At the r2SCAN ΔSCF on r2SCAN+rVV10 geometries level, a surface Hf atom (bonded to 6 O, and to Cl of the adsorbate; 1.3 Å below the adsorbate-free surface's top heavy atom; one of 3 alike) beside reacted SiMe2Cl2 (split into C2H6ClSi (on Hf and O) and Cl (on Hf)) on bare, unpassivated (1̄11) surface of the monoclinic polymorph of HfO₂ (surface coverage 0.76 nm⁻²) (remark: its lab check passed, but had no case like this; its calibration, in a metal, may not carry over; other products may be lower; less sure for a transition metal in a compound) shows a Hf 4f7/2 binding energy (referenced to the vacuum level of the adsorbate-free surface, calibrated to one measured line) of 21.71 eV.